Simulation summary

Crystal; System; Functional; Remark; Result
tetragonal (P42/nmc) ZrO2 with Y on 6.25% of the cation sites, Ge on 3.12% of the cation sites and compensating vacancies on 1.56% of the O sites; stress-free, one quasi-random Zr29Y2GeO63 cell; r2SCAN+rVV10; not checked against measurements; "shortest pseudocubic lattice parameter 5.101 Å; intermediate pseudocubic lattice parameter 5.101 Å; pseudocubic long-axis length 5.167 Å"
gas-phase reaction TeMePh → TeMe + Ph; -; a collision-limit estimate on ωB97M-V//PBE0-D3(BJ); "not checked against measurements; spin-orbit coupling is treated only roughly"; "log10 of the upper limit to the high-pressure-limit rate constant (s⁻¹) at 200 °C -10.3; log10 of the upper limit to the high-pressure-limit rate constant (s⁻¹) at 300 °C -5.3; log10 of the upper limit to the high-pressure-limit rate constant (s⁻¹) at 400 °C -1.8"